Formula	Symmetry	System	Theory	Result
monoclinic Sn2Si3Ge5	No. 8	+2.4% (100) biaxial strain, out-of-plane dimension fixed	GGA-PBEsol	mean distance to the nearest neighbour 2.490 Å; shortest distance from Si to its first shell of neighbours 2.441 Å; longest distance from Si to its first shell of neighbours 2.622 Å
tetragonal Pb5S3Te2	No. 139	+1.5% (110) biaxial strain, out-of-plane dimension fixed	DFT-LDA	mean distance to the nearest neighbour 2.955 Å; shortest distance from Te to its first shell of neighbours 3.066 Å; longest distance from Te to its first shell of neighbours 3.326 Å
monoclinic CdMn5Se6	No. 12	in the unit cell of CdMn5Te6	GGA-PBE	mean distance to the nearest neighbour 2.700 Å; mean distance from the Se site to its 6 nearest neighbours 2.887 Å
tetragonal BaAg3Ga4	No. 123	-	GGA-PBE	mean distance to the nearest neighbour 2.820 Å; lattice constant a 4.667 Å; mean distance from the Ag site to its first shell of neighbours 2.729 Å
orthorhombic CsCu2Br3	No. 63	in the unit cell of CsCu2I3	GGA-PBE	mean distance to the nearest neighbour 2.710 Å; mean distance from the Br site to its first shell of neighbours 2.528 Å
orthorhombic Li2Sr2PAs	No. 25	in the unit cell of Li2Ba2PAs	GGA-PBE	mean distance to the nearest neighbour 2.852 Å; mean distance from the Sr site to its 12 nearest neighbours 3.457 Å
MgZn5S6	P3m1	on the lattice of CdZn5S6	GGA-PBEsol	mean distance to the nearest neighbour 2.339 Å; mean distance from the Mg site to its 4 nearest neighbours 2.416 Å
monoclinic WTi2VO8	No. 12	+1% (010) biaxial strain, out-of-plane dimension fixed	GGA-PBE	mean distance to the nearest neighbour 1.965 Å; shortest distance from O to its first shell of neighbours 1.942 Å; longest distance from O to its first shell of neighbours 2.051 Å
monoclinic Pb2SO5	No. 12	-3% strain along the [010] axis, no transverse cell relaxation	GGA-PBE	mean distance to the nearest neighbour 1.806 Å; shortest distance from Pb to its first shell of neighbours 2.305 Å; longest distance from Pb to its first shell of neighbours 2.798 Å
MnGa2S4	-	isolated sheet, +0.75% equibiaxial in-plane strain	GGA-PBE	mean distance to the nearest neighbour 2.354 Å; height between the outermost atoms 9.139 Å; shortest distance from Mn to its first shell of neighbours 2.320 Å; longest distance from Mn to its first shell of neighbours 2.430 Å
monoclinic TiNbMoSi6	No. 3	+2.25% (001) biaxial strain, out-of-plane dimension fixed	r²SCAN	mean distance to the nearest neighbour 2.583 Å; shortest distance from Ti to its first shell of neighbours 2.612 Å; longest distance from Ti to its first shell of neighbours 2.873 Å
trigonal InAgOTe	No. 156	in the unit cell of YAgOTe	GGA-PBEsol	mean distance to the nearest neighbour 2.369 Å; mean distance from the In site to its 3 nearest neighbours 2.315 Å
tetragonal BaAl2TiO6	No. 123	in the unit cell of BaAl2ZrO6	GGA-PBEsol	mean distance to the nearest neighbour 1.989 Å; mean distance from the Ti site to its 12 nearest neighbours 2.501 Å
Ga4Al4As7Sb	Pm	-3% uniaxial strain along [001], other dimensions held	GGA-PBEsol	mean distance to the nearest neighbour 2.429 Å; shortest distance from As to its first shell of neighbours 2.402 Å; longest distance from As to its first shell of neighbours 2.462 Å
trigonal PbNbCSn	No. 156	in the unit cell of PbTiCSn	GGA-PBE	mean distance to the nearest neighbour 2.294 Å; mean distance from the Nb site to its first shell of neighbours 2.000 Å
rutile MgF2	P42/mnm	+1.6% uniaxial strain along [110], other dimensions held	GGA-PBE	mean distance to the nearest neighbour 2.019 Å; shortest distance from Mg to its first shell of neighbours 2.012 Å; longest distance from Mg to its first shell of neighbours 2.044 Å